Computed values

Hf2ZrS6, sheet
functional: DFT (PBEsol)
electron affinity: 5.26 eV

(001)-oriented TiTa<sub>2</sub>C<sub>3</sub> surface (I4/mmm, #139), 13.2 Å thick film
functional: DFT (PBEsol)
specific surface energy: 1.61 J/m^2

Ge2SiN4 (P21/m), (010) surface, 4.6 Å film
functional: HSE06@PBE
computed direct band gap: 1.667 eV

(10-10)-oriented ZnMg<sub>2</sub>O<sub>3</sub> surface (P-3m1, #164), 5.2 Å thick film
functional: HSE06@PBE
computed direct band gap: 2.858 eV

WTeSe (P63mc)
functional: DFT (LDA)
atomic volume: 22.0 Å^3/atom

(111)-oriented cubic CdF<sub>2</sub> surface, 15.8 Å thick film
functional: RPBE
electron affinity: 4.91 eV
measured: CdF2 (fluorite, Fm-3m): electron affinity = 4 eV (single crystal, photoemission yield)

AgCo (R-3m, #166), substitutional Ni on the Ag site (Ni<sub>Ag</sub>), 1/16 substitution
functional: DFT (PBEsol)
N(E) within ~0.4 eV of E<sub>F</sub>: 1.136 states/eV per atom
spin polarization P close to the Fermi level: -73.18 %
cell spin magnetic moment: 27.56 μB
maximum local spin moment: 1.778 μB

Ti3Mo3C4Si2 (P3m1)
functional: DFT (PBEsol)
lattice parameter a: 3.040 angstrom
c-axis lattice parameter: 17.50 angstrom

Al6AsP3Sb2 (C2)
functional: PET-OMat-S (machine-learned potential)
polycrystalline longitudinal sound velocity: 5.920 km/s
polycrystalline transverse sound velocity: 3.337 km/s
Debye temperature derived from elastic moduli: 382.4 K

CrTiC<sub>2</sub> (R-3m, #166)
functional: DFT (PBEsol)
frequency of the lowest Γ-point optical mode (negative values denote imaginary frequencies): 178.8 cm⁻¹

(001)-oriented Ta<sub>3</sub>Ge<sub>5</sub>Si surface (C2, #5), 13.5 Å thick film
functional: DFT (PBE)
vacuum work function: 4.46 eV

(010)-oriented CoReP surface (Pnma, #62), 3.8 Å thick film
functional: DFT (LDA)
N(E) within ~0.2 eV of E<sub>F</sub>: 1.016 states/eV per atom

(110)-oriented CsCl-type CdCa surface, 8.0 Å thick film
functional: DFT (PBEsol)
remark: doubtful
N(E) within ~0.2 eV of E<sub>F</sub>: 0.801 states/eV per atom

Pb<sub>2</sub>SeTe (R-3m, #166)
functional: PET-MAD-S 1.6 (machine-learned potential)
heat of formation: -0.60 eV/atom

low quartz (SiO<sub>2</sub>), (0001)-oriented surface, 9.1 Å thick film
functional: DFT (LDA)
remark: doubtful: it includes the strain energy of another functional's geometry
specific surface energy: 2.62 J/m^2
measured: SiO2 (quartz, P3121): mean surface energy = 0.78 J/m² (powder)

ilmenite-type SnZnO<sub>3</sub>
functional: DFT (LDA)
remark: doubtful: it includes the strain energy of another functional's geometry
heat of formation: -1.81 eV/atom